First-principles data

## Al3Sc [Pm-3m], S trapped at a vacancy of Al, S next to 8 Al and 4 Sc
DFT (r2SCAN) results
smallest ħω of the three localized S modes in a rigid host lattice: 18 meV
S vibrational energy ħω (middle of three modes, frozen host lattice): 18 meV
energy of the highest of the three local vibrational modes of S in a frozen host lattice: 23 meV

## Pd [Fm$\bar{3}$m], S interstitial migration, at the top of the highest barrier on the 3D diffusion pathway, 4 Pd neighboring S
DFT (r2SCAN) results
remark: run without spin, though r2SCAN would give the crystal moments
energy ħω of the lower of the two S modes transverse to the diffusion path (frozen lattice): 59 meV
upper local-mode energy ħω_⊥ of sulfur transverse to the path (frozen host): 59 meV

## AlNi [Pm$\bar{3}$m], S bound to the Ni vacancy, S coordination: 8 Al + 6 Ni
DFT (r2SCAN) results
smallest ħω of the three localized S modes in a rigid host lattice: 18 meV
S vibrational energy ħω (middle of three modes, frozen host lattice): 18 meV
energy of the highest of the three local vibrational modes of S in a frozen host lattice: 18 meV

## AlRu [Pm$\bar{3}$m], S interstitial migration, highest-lying saddle configuration for diffusion in 3D, sulfur neighboured by 4 Ru and 3 Al, host ruthenium dislodged from lattice sites
DFT (r2SCAN) results
energy ħω of the lower of the two S modes transverse to the diffusion path (frozen lattice): 45 meV
upper local-mode energy ħω_⊥ of sulfur transverse to the path (frozen host): 69 meV

## TiN [Fm$\bar{3}$m], S bound to the N vacancy, S coordinated by 6 Ti
DFT (r2SCAN) results
smallest ħω of the three localized S modes in a rigid host lattice: 53 meV
S vibrational energy ħω (middle of three modes, frozen host lattice): 53 meV
energy of the highest of the three local vibrational modes of S in a frozen host lattice: 53 meV